DFT results

crystal	space group	functional	result
tungsten titanium carbide (WTi4C5)	I4/m	HSE12s	density of states within about 0.2 eV of the Fermi energy 0.217 states/eV per atom
MAX-phase Ti2CGe	-	rev-vdW-DF2	density of states within about 0.2 eV of the Fermi energy 0.413 states/eV per atom
Co3PtGeSi3	R3	GGA-PBEsol	density of states within about 0.2 eV of the Fermi energy 0.456 states/eV per atom; Voigt–Reuss–Hill shear modulus 78.65 GPa; aggregate Young's modulus Y (VRH) 210.5 GPa; elastic constant C11 321.6 GPa; elastic constant C12 161.6 GPa; elastic constant C13 159.6 GPa
lanthanum gallium silicide (LaGaSi)	C2/m	SG4	density of states within about 0.2 eV of the Fermi energy 0.501 states/eV per atom